At the r²SCAN level, cubic TiTcNiAl (F-43m, cubic) (remark: doubtful: the average over energy may be far from the value at the Fermi level itself, and can even change the other way) shows a density of states within about 0.4 eV of the Fermi level of 0.292 states/eV per atom. At the optB88-vdW level, orthorhombic LiIr2Sn2 (Pmmn, orthorhombic) shows a density of states within about 0.4 eV of the Fermi level of 0.415 states/eV per atom.